Calculated properties

With rev-vdW-DF2 + harmonic transition-state theory, we obtain for nitrogen ingress at the Si/Ti-terminated (210) face of TiSi (axes b < c < a, 1.0 N atoms/nm², from its most stable site up to 2.15 Å deep to that 2.15 to 4.3 Å deep) (remark: not checked against measurements) a decimal logarithm of the rate constant k in reciprocal seconds at 200 °C of -3.0, a decimal logarithm of the rate constant k in reciprocal seconds at 300 °C of -0.2 and a decimal logarithm of the rate constant k in reciprocal seconds at 400 °C of 1.8.

Calculations on gaseous WF5(NHMe) (name: pentafluoro(methylamido)tungsten) with binary-encounter-Bethe (BEB) theory on G0W0 levels//ωB97X-D3(BJ) (remark: not checked against measurements) yield a maximum total EI cross section of 14.9 Å² and an electron energy at which the ionization cross section peaks of 104 eV.

Calculations on the Al–Y complex (Al_Si–Y_Hf) in HfSiO₄ in I4₁/amd, No. 141 (charge -1, spin 1/2, about Cs symmetry, nucleus: Hf with 8 O at 2.11 to 2.27 Å, 4.27 Å from the atom with the most spin) with hybrid DFT (HSE06) yield an atomic spin population (Voronoi partitioning) of 0.000 electrons.

With PBEsol ΔSCF on r2SCAN+rVV10 geometries, we obtain for a Cl atom (bonded to 2 Hf of the surface) of reacted WCl6 (split into Cl5W (on Hf and O) and Cl (on Hf)) on pristine monoclinic HfO₂(1̄11) (surface concentration Γ = 0.76 nm⁻²) (remark: its lab check passed, but had no case like this; other products may be lower) a Cl 2p3/2 BE (vs. E_vac of the adsorbate-free surface, one-point calibration to experiment) of 203.81 eV.

With B3LYP-D4/C-PCM, we obtain for the wet-etch step in which aqueous OH⁻ breaks the Al-N bond of the AlN cluster model Al(OH)₂(H₂O)-NH₂ (3 extra explicit H2O, [etchant] = 1 M, hydrolysis pathway) (remark: this method missed its lab check; the metal has fewer neighbors than in many solids, so may react far more easily than its film; the metal may hold too few waters; ωB97M-V's barriers on metals are below measured ones) a Gibbs free energy increase at 25 °C between the two points that define the ωB97M-V barrier of 1.5 kJ/mol.

Calculations on the band of the Zn-C stretch of CH3 bonded to Zn (one mode per cell) at the reacting site after the step Zn(CH3)2(g) + H* → ZnCH3* + CH4(g) (at a surface P atom; with one H on each dimer) on H-terminated In₀.₅Ga₀.₅P(001)-(2×2) (1.3 nm² per periodic cell) with rev-vdW-DF2 (remark: not checked against measurements; the product may have lower forms) yield an out-of-plane IR intensity per cell of 14 km/mol.

With HSE06 at r2SCAN's lattice, we obtain for the Mg–Si complex (Mg_Al–Si_Al) in wurtzite AlN (q = 0, point group C1) an average Si–N bond length over 4 bonds to the defect Si of 1.771 Å.

Calculations on the Ga–La complex (Ga_Al–La_Al) in α-Al₂O₃ in R3̄c, No. 167 (charge -1, spin 1/2, about C1 symmetry, nucleus: O with 3 Al at 1.81 to 1.92 Å and 1 Ga at 1.98 Å, 1.98 Å from the atom with the most spin) with r2SCAN on HSE06 geometries (remark: this charge is never the stable one) yield an eQV_zz/h at the ¹⁷O nucleus of 1.86 MHz and an atomic spin population (Voronoi partitioning) of 0.112 electrons.

Calculations on the reaction Ga(Me2amd)3* → Ga vacancy + Ga(Me2amd)3(g) (Me2amd = N,N'-dimethylacetamidinate) at a top Ga atom (originally bonded to 6 F) on GaF3(01-12) at its sixfold site (2.01 nm² cell) with HSE06-D3(BJ)//r2SCAN+rVV10 (remark: not checked against measurements; a state may be metastable) yield a desorption energy of the etching product of 4.11 eV.

With optB86b-vdW on r2SCAN geometries, we obtain for Ag diffusing by the vacancy mechanism in Ru₂Al₃ in I4/mmm, No. 139 (on the Ru sublattice, in a pair with one Ru vacancy) (remark: the same calculation in r2SCAN missed its lab check; an upper bound) an activation energy of diffusion at a fixed vacancy concentration of 2.97 eV.

With HISS + transition-state theory with a kT/h prefactor, we obtain for a Si dangling bond (backed by three Si, a centre of the Pb family) near the interface of (001) silicon with a SiO₂ overlayer (0.9 Å into the Si from interface 1, total charge -1, reaction: Si-H + H in a bond of the channel → bare Si + H2) (remark: one path at one site in one model; the bonds that change differ from those named; the reactants have a lower arrangement; the same calculation in HSE06 missed its lab check) a log10 of the zero-point-energy-corrected forward reaction frequency in Hz (s⁻¹) at 125 °C of 7.0 and a log10 of the zero-point-energy-corrected forward reaction frequency in Hz (s⁻¹) at 400 °C of 9.7.

Calculations on an O atom (bonded to 3 Zn; 1.62 Å from the defect) at interstitial H (charge -1; as a hydroxyl; nearest metals Zn at 2.5 Å, Zn at 2.5 Å, Zn at 2.5 Å, Zn at 2.6 Å and Zn at 3.1 Å) in amorphous In-Zn mixed oxide with a molar In-to-Zn ratio of 1:5 with DFT (r2SCAN) (remark: such values missed their lab check; a learned potential made the glass; it may ionize in a larger cell; metals trap two of the electrons, and in HSE06 such forms are almost never as stable as charge +1; the sign means little, as η is near 1) yield a ¹⁷O quadrupole coupling constant (C_Q) of -3.17 MHz and a η (EFG) of 0.93.

Calculations on the Hf–vacancy complex (Hf_Si–V_N) in beta-Si₃N₄ in P6₃/m, No. 176 (charge -2, spin 1/2, on the N site with 3 Si at a mean 1.74 Å, about Cs symmetry, nucleus: Si with 4 N at 1.68 to 1.75 Å, 3.03 Å from the atom with the most spin, mean of 2 alike) with hybrid DFT (HSE06) (remark: the isotropic part lacks core polarization) yield an eigenvalue of A(²⁹Si) closest to zero of -8.63 MHz, an intermediate-magnitude principal value of the ²⁹Si hyperfine tensor of -9.22 MHz and a largest-magnitude principal value of the ²⁹Si hyperfine tensor of -10.7 MHz.

Calculations on gaseous Mg(SiMe3)2 (name: bis(trimethylsilyl)magnesium) with ωB97X-D3(BJ) yield a vibrational zero-point energy of 6.087 eV.

With PBEsol (partly with r2SCAN force constants) + T-matrix and Boltzmann transport, we obtain for Sn replacing In (Sn_In) in ZnInGaO₄ in R3m, No. 160 (ordered model, q = +1, n_def = 1×10²⁰ cm⁻³, without phonon-carrier scattering) (remark: the same calculation in r2SCAN missed its lab check on dopants that give free carriers; the defect's scattering is probably a little low; the real, disordered material conducts heat much less well) a κL ∥ c at 300 K of 16.4 W/m-K.

Calculations on the As–Sn complex (As_Ga–Sn_Ga) in ZB GaAs (charge 0, spin 1/2, about Cs symmetry, nucleus: As with 3 As at 2.51 Å, part of the defect and with the most spin) with hybrid DFT (HSE06) (remark: the isotropic part lacks core polarization; in a test radical the isotropic part was over 25% off the all-electron value) yield a smallest-magnitude principal value of the ⁷⁵As hyperfine tensor of 1019 MHz, an arsenic-75 hyperfine tensor eigenvalue with the middle absolute value of 1019 MHz and an arsenic-75 hyperfine tensor eigenvalue with the largest absolute value of 1410 MHz.